DFT results

| crystal | space group | system | method | calculated widest band gap in the vicinity of the Fermi level [eV] | calculated E$_{LUMO}$ − E$_{HOMO}$ [eV] |
|---|---|---|---|---|---|
| K2BaThS4 | P2/m | neutral Kr interstitial, 32-atom cell | DD-RSH-CAM | 4.092 | 4.092 |
| stannite CuZn$_{2}$InS$_{4}$ | - | $\mathrm{Hg_{Zn}}$, 1 of 8 replaced | GW (G0W0@HSE06) | 1.831 | 1.831 |